Calculated properties

| Crystal | Space group | System | Method | Remark | Result |
|---|---|---|---|---|---|
| Rh | Fm-3m | free-standing 0.94 nm thick (110) film, 7 atomic layers, 300 K, current along [001] | RPBE on rescaled r2SCAN geometries | not checked against measurements; functionals differ widely on its moments | ballistic conductance normalised to width 18.9 G₀/nm; conductance per unit cross-section in the ballistic limit 1.54 ×10¹⁵ S/m²; per-area ballistic conductance ratio (G/A)/(G/A)_bulk 0.660; electrical conductivity normalized to the bulk value for the same constant relaxation time 0.395 |
| CoSi2 | Fm-3m | free-standing 0.71 nm thick (100) film, 5 atomic layers, both faces Si-terminated, with 7.1 F atoms/nm² adsorbed in an ordered layer on the top face, 300 K, current along [011] | PBEsol on rescaled r2SCAN geometries | not checked against measurements | ballistic conductance per unit width at E − E_F = -0.2 eV 7.59 G₀/nm; ballistic conductance per unit width at E − E_F = -0.1 eV 6.84 G₀/nm; ballistic conductance per unit width at E − E_F = +0.1 eV 7.26 G₀/nm; ballistic conductance per unit width at E − E_F = +0.2 eV 7.29 G₀/nm |
| CuAl2 | I4/mcm | free-standing 0.8 nm thick (100) film, 8 atomic layers, both faces Al-terminated and cut 1.09 Å above the next Al layer, 300 K, current along [001] | PBEsol on rescaled r2SCAN geometries | not checked against measurements | ballistic conductance per unit width at E − E_F = -0.2 eV 9.00 G₀/nm; ballistic conductance per unit width at E − E_F = -0.1 eV 8.80 G₀/nm; ballistic conductance per unit width at E − E_F = +0.1 eV 8.62 G₀/nm; ballistic conductance per unit width at E − E_F = +0.2 eV 9.78 G₀/nm |
| Au | Fm3̄m, #225 | free-standing 2.38 nm thick (111) film, 10 atomic layers, 300 K, current along [10-1] | PBEsol on rescaled r2SCAN geometries | not checked against measurements | ballistic conductance normalised to width 28.1 G₀/nm; conductance per unit cross-section in the ballistic limit 0.924 ×10¹⁵ S/m²; per-area ballistic conductance ratio (G/A)/(G/A)_bulk 1.01; electrical conductivity normalized to the bulk value for the same constant relaxation time 0.960 |
| Ir | Fm3̄m, #225 | free-standing 1.09 nm thick (110) film, 8 atomic layers, with 9.5 Cl atoms/nm² adsorbed in an ordered layer on the top face, 300 K, current along [1-10] | PBEsol + non-self-consistent spin-orbit coupling on rescaled r2SCAN geometries | not checked against measurements; functionals differ widely on its moments; the adsorbed atoms are so close that they probably repel and overlap | ballistic conductance normalised to width 18.9 G₀/nm; conductance per unit cross-section in the ballistic limit 1.35 ×10¹⁵ S/m²; per-area ballistic conductance ratio (G/A)/(G/A)_bulk 0.694; electrical conductivity normalized to the bulk value for the same constant relaxation time 0.475 |
| Os | P6₃/mmc, #194 | free-standing 1.9 nm thick (10-10) film, 16 atomic layers, both faces Os-terminated and cut 0.79 Å above the next layer, 300 K, current along [0001] | r²SCAN | not checked against measurements; magnetic here, unlike the bulk, perhaps spuriously; functionals differ widely on its moments | ballistic conductance normalised to width 24.3 G₀/nm; conductance per unit cross-section in the ballistic limit 0.994 ×10¹⁵ S/m²; per-area ballistic conductance ratio (G/A)/(G/A)_bulk 0.691; electrical conductivity normalized to the bulk value for the same constant relaxation time 0.484; G↑/(G↑ + G↓) in the ballistic limit (↑ = majority spin) 52 % |
| Al₃Sc | Pm3̄m, #221 | free-standing 1.18 nm thick (111) film, 5 atomic layers, with 3.5 F atoms/nm² adsorbed in an ordered layer on the top face, 300 K, current along [10-1] | RPBE on rescaled r2SCAN geometries | not checked against measurements | ballistic conductance per unit width at E − E_F = -0.2 eV 5.51 G₀/nm; ballistic conductance per unit width at E − E_F = -0.1 eV 4.34 G₀/nm; ballistic conductance per unit width at E − E_F = +0.1 eV 4.22 G₀/nm; ballistic conductance per unit width at E − E_F = +0.2 eV 4.58 G₀/nm |
| Pt | Fm3̄m, #225 | free-standing 2.94 nm thick (100) film, 15 atomic layers, 300 K, current along [011] | PBEsol + non-self-consistent spin-orbit coupling | not checked against measurements | ballistic conductance per unit width at E − E_F = -0.2 eV 55.4 G₀/nm; ballistic conductance per unit width at E − E_F = -0.1 eV 55.7 G₀/nm; ballistic conductance per unit width at E − E_F = +0.1 eV 46.4 G₀/nm; ballistic conductance per unit width at E − E_F = +0.2 eV 43.9 G₀/nm |
| Al | Fm3̄m, #225 | free-standing 0.69 nm thick (111) film, 3 atomic layers, with 7.3 Cl atoms/nm² adsorbed in an ordered layer on the top face, 300 K, current along [1-21] | r²SCAN | not checked against measurements; partly reconstructed from the ideal cut; the adsorbed atoms are so close that they probably repel and overlap | ballistic conductance per unit width at E − E_F = -0.2 eV 12.4 G₀/nm; ballistic conductance per unit width at E − E_F = -0.1 eV 12.5 G₀/nm; ballistic conductance per unit width at E − E_F = +0.1 eV 13.5 G₀/nm; ballistic conductance per unit width at E − E_F = +0.2 eV 13.7 G₀/nm |
| Cu | Fm-3m | free-standing 1.86 nm thick (111) film, 9 atomic layers, with 9 F atoms/nm² adsorbed in an ordered layer on the top face, 300 K, current along [1-21] | PBEsol on rescaled r2SCAN geometries | not checked against measurements | ballistic conductance normalised to width 23.8 G₀/nm; conductance per unit cross-section in the ballistic limit 0.995 ×10¹⁵ S/m²; per-area ballistic conductance ratio (G/A)/(G/A)_bulk 0.875; electrical conductivity normalized to the bulk value for the same constant relaxation time 0.735; fraction of the adsorbate-free film's ballistic conductance along the same lattice direction 0.896 |
| IrAl | Pm-3m | free-standing 0.64 nm thick (110) film, 3 atomic layers, 300 K, current along [001] | PBEsol + non-self-consistent spin-orbit coupling on rescaled r2SCAN geometries | not checked against measurements | ballistic conductance normalised to width 8.55 G₀/nm; conductance per unit cross-section in the ballistic limit 1.04 ×10¹⁵ S/m²; per-area ballistic conductance ratio (G/A)/(G/A)_bulk 3.20; electrical conductivity normalized to the bulk value for the same constant relaxation time 2.69 |
| VSi₂ | P6₂22, #180 | free-standing 0.63 nm thick (0001) film, 3 atomic layers, 300 K, current along [10-10] | r²SCAN | not checked against measurements; magnetic here, unlike the bulk, perhaps spuriously | ballistic conductance normalised to width 2.30 G₀/nm; conductance per unit cross-section in the ballistic limit 0.281 ×10¹⁵ S/m²; per-area ballistic conductance ratio (G/A)/(G/A)_bulk 0.700; electrical conductivity normalized to the bulk value for the same constant relaxation time 1.06; G↑/(G↑ + G↓) in the ballistic limit (↑ = majority spin) 36 % |
| RhAl | Pm3̄m, #221 | free-standing 2.95 nm thick (110) film, 14 atomic layers, 300 K, current along [001] | PBEsol on rescaled r2SCAN geometries | not checked against measurements | ballistic conductance normalised to width 19.2 G₀/nm; conductance per unit cross-section in the ballistic limit 0.505 ×10¹⁵ S/m²; per-area ballistic conductance ratio (G/A)/(G/A)_bulk 1.05; electrical conductivity normalized to the bulk value for the same constant relaxation time 0.902 |
| Mo | Im3̄m, #229 | free-standing 0.45 nm thick (110) film, 2 atomic layers, 300 K, current along [001] | PBEsol + non-self-consistent spin-orbit coupling on rescaled r2SCAN geometries | not checked against measurements | ballistic conductance per unit width at E − E_F = -0.2 eV 10.8 G₀/nm; ballistic conductance per unit width at E − E_F = -0.1 eV 11.2 G₀/nm; ballistic conductance per unit width at E − E_F = +0.1 eV 11.4 G₀/nm; ballistic conductance per unit width at E − E_F = +0.2 eV 11.8 G₀/nm |
| NbP | I4₁md, #109 | free-standing 1.17 nm thick (100) film, 7 atomic layers, 300 K, current along [010] | PBEsol on rescaled r2SCAN geometries | not checked against measurements; functionals differ widely on its moments; very sensitive to the Fermi level | ballistic conductance per unit width at E − E_F = -0.2 eV 5.83 G₀/nm; ballistic conductance per unit width at E − E_F = -0.1 eV 5.33 G₀/nm; ballistic conductance per unit width at E − E_F = +0.1 eV 5.02 G₀/nm; ballistic conductance per unit width at E − E_F = +0.2 eV 4.56 G₀/nm |
| NbAs | I4₁md, #109 | free-standing 1.21 nm thick (100) film, 7 atomic layers, 300 K, current along [001] | RPBE on rescaled r2SCAN geometries | not checked against measurements; functionals differ widely on its moments; very sensitive to the Fermi level | ballistic conductance per unit width at E − E_F = -0.2 eV 2.44 G₀/nm; ballistic conductance per unit width at E − E_F = -0.1 eV 2.67 G₀/nm; ballistic conductance per unit width at E − E_F = +0.1 eV 1.68 G₀/nm; ballistic conductance per unit width at E − E_F = +0.2 eV 2.13 G₀/nm |
| NiAl | Pm3̄m, #221 | free-standing 1.82 nm thick (110) film, 9 atomic layers, with 8.6 N atoms/nm² adsorbed in an ordered layer on the top face, 300 K, current along [1-10] | RPBE on rescaled r2SCAN geometries | not checked against measurements | ballistic conductance per unit width at E − E_F = -0.2 eV 13.8 G₀/nm; ballistic conductance per unit width at E − E_F = -0.1 eV 13.4 G₀/nm; ballistic conductance per unit width at E − E_F = +0.1 eV 13.5 G₀/nm; ballistic conductance per unit width at E − E_F = +0.2 eV 13.3 G₀/nm |
| NiSi | Pnma, #62 | free-standing 1.84 nm thick (010) film, 11 atomic layers, with 3.5 H atoms/nm² adsorbed in an ordered layer on the top face, 300 K, current along [001] | r²SCAN | not checked against measurements | ballistic conductance per unit width at E − E_F = -0.2 eV 8.20 G₀/nm; ballistic conductance per unit width at E − E_F = -0.1 eV 8.20 G₀/nm; ballistic conductance per unit width at E − E_F = +0.1 eV 7.57 G₀/nm; ballistic conductance per unit width at E − E_F = +0.2 eV 7.44 G₀/nm |
| TiSi | Pnma, #62 | free-standing 1.25 nm thick (001) film, 20 atomic layers, both faces Si/Ti-terminated and cut 1.13 Å above the next Si/Ti layer, 300 K, current along [010] | r²SCAN | not checked against measurements | ballistic conductance per unit width at E − E_F = -0.2 eV 5.85 G₀/nm; ballistic conductance per unit width at E − E_F = -0.1 eV 5.94 G₀/nm; ballistic conductance per unit width at E − E_F = +0.1 eV 5.11 G₀/nm; ballistic conductance per unit width at E − E_F = +0.2 eV 4.99 G₀/nm |
| WSi₂ | I4/mmm, #139 | free-standing 1.36 nm thick (110) film, 6 atomic layers, 300 K, current along [1-1-1] | RPBE on rescaled r2SCAN geometries | not checked against measurements | ballistic conductance normalised to width 7.98 G₀/nm; conductance per unit cross-section in the ballistic limit 0.449 ×10¹⁵ S/m²; per-area ballistic conductance ratio (G/A)/(G/A)_bulk 2.82; electrical conductivity normalized to the bulk value for the same constant relaxation time 1.27 |
| RuAl | Pm3̄m, #221 | free-standing 0.78 nm thick (111) film, 9 atomic layers, both faces Al-terminated, with 6.5 O atoms/nm² adsorbed in an ordered layer on the top face, 300 K, current along [1-21] | r²SCAN | not checked against measurements | ballistic conductance per unit width at E − E_F = -0.2 eV 5.19 G₀/nm; ballistic conductance per unit width at E − E_F = -0.1 eV 5.16 G₀/nm; ballistic conductance per unit width at E − E_F = +0.1 eV 5.44 G₀/nm; ballistic conductance per unit width at E − E_F = +0.2 eV 5.96 G₀/nm |
| Ru | P6₃/mmc, #194 | free-standing 1.07 nm thick (0001) film, 5 atomic layers, with 7.9 H atoms/nm² adsorbed in an ordered layer on the top face, 300 K, current along [11-20] | RPBE on rescaled r2SCAN geometries | not checked against measurements | ballistic conductance normalised to width 21.5 G₀/nm; conductance per unit cross-section in the ballistic limit 1.55 ×10¹⁵ S/m²; per-area ballistic conductance ratio (G/A)/(G/A)_bulk 1.08; electrical conductivity normalized to the bulk value for the same constant relaxation time 0.785; fraction of the adsorbate-free film's ballistic conductance along the same lattice direction 0.889 |
| W | Im3̄m, #229 | free-standing 1.19 nm thick (111) film, 13 atomic layers, 300 K, current along [10-1] | r²SCAN | not checked against measurements | ballistic conductance per unit width at E − E_F = -0.2 eV 6.98 G₀/nm; ballistic conductance per unit width at E − E_F = -0.1 eV 6.76 G₀/nm; ballistic conductance per unit width at E − E_F = +0.1 eV 7.00 G₀/nm; ballistic conductance per unit width at E − E_F = +0.2 eV 6.02 G₀/nm |
| PtSi | Pnma | free-standing 1.08 nm thick (010) film, 6 atomic layers, 300 K, current along [001] | RPBE on rescaled r2SCAN geometries | not checked against measurements | ballistic conductance normalised to width 4.86 G₀/nm; conductance per unit cross-section in the ballistic limit 0.344 ×10¹⁵ S/m²; per-area ballistic conductance ratio (G/A)/(G/A)_bulk 0.895; electrical conductivity normalized to the bulk value for the same constant relaxation time 0.535 |